First-principles data

Q: What does r²SCAN+rVV10 give for the reaction O-H* + Ti(NMe2)4 → O-Ti(NMe2)3* + HNMe2 (Ti(NMe2)4 = tetrakis(dimethylamido)titanium) at a full inhibitor layer of bis(dimethylamino)dimethylsilane (bound by SiMe2(NMe2)2 + H* → SiC4H12N* + C2H7N; 2.1 per nm²), less one molecule per cell, on amorphous SiO2 surface with an OH density of 4.1 nm⁻² (1.45 nm² periodic slab model) (remark: not checked against measurements; one patch of a glass that a learned potential made; the reference layer relaxed to a lower form; the slab has a lower form)?
A: The transition-state energy (relative to the separated reactants) is -0.69 eV, the activation barrier (from the adsorbed state) is 0.07 eV, the shift of the transition-state energy by the inhibitor (inhibited less uninhibited surface, each at its best site) is 0.67 eV, the reaction energy (from the separated reactants to the adsorbed products) is -1.51 eV and the reaction energy (from the separated reactants to the separated products) is -1.18 eV.